When an In atom (bonded to 5 O; 3.08 Å from the defect) at an O vacancy holding one H (charge -1; as H on metal; the missing O was bonded to 1 Ga and 2 Zn; nearest metals Ga at 1.8 Å, Zn at 2.3 Å, Zn at 2.7 Å, In at 3.1 Å and Ga at 3.8 Å) in low-density a-InGaZnO4 (ρ = 4.75 g/cm³) is calculated with DFT-r2SCAN (remark: not checked against measurements; a learned potential made the glass; metals trap two of the electrons, and in HSE06 such forms are almost never as stable as charge +1; without the cell's charged background, about 0.2 eV higher per unit of positive charge; with the core hole its sign may differ), the In 1s binding energy shift without final-state effects, relative to the In average in the defect-free film is 0.30 eV and the In 1s binding energy shift in the initial-state approximation, relative to the same atom without the defect is 0.22 eV.